Simulation summary

Within GAM, FeHfB4 (010) [No. 65] (t_film = 9.0 Å) is found to have a γ_surf of 3.3 J m⁻².
Within DFT (r2SCAN), MnTlLi2Br6 (100) [No. 2] (t_film = 10.4 Å) is found to have a γ_surf of 0.1 J m⁻².